First-principles data

- Sn4 cluster on freestanding monolayer MoS<sub>2</sub> with one in 16 top S atoms missing, best structure from the search, no reaction with the substrate: r²SCAN+rVV10 (remark: this method missed its lab check; the flat form isn't level) binding energy per atom against free atoms (positive if bound) 2.96 eV